Calculated properties

ligand dissociation step Rh(acac)(CO)₂(ad) → acac(ad) + Rh(CO)₂(ad) on the (111) facet of Rh, acac: acetylacetonate
functional: rev-vdW-DF2
remark: the barrier may be too low, as DFT didn't follow the whole path; DFT didn't follow the whole path
dTS(Rh-O), breaking bond: 2.63 angstrom
ν_imag of the transition state (magnitude, slab frozen): 121 cm⁻¹
net adsorbate charge at the transition state from Bader analysis: -0.81 e
ΔZPE‡ (forward): -0.05 eV